## near-interface oxygen vacancy in a-HfO2/a-Al2O3, site in the amorphous Al2O3 film, 3.1 Å off interface 2, CN = 3 (Al)
hybrid DFT (HSE06) results
remark: one site in one model; a metastable level; the defect moves or rebonds away from this site; not converged with the cell's size; a lower structure may be missing; this method missed its lab check; includes rebonding
optical (vertical) transition level ε_opt(+1→+2) with respect to the valence band maximum of amorphous HfO2: 1.49 eV
mass-weighted distortion ΔQ (+2/+1): 8.8 amu^½ Å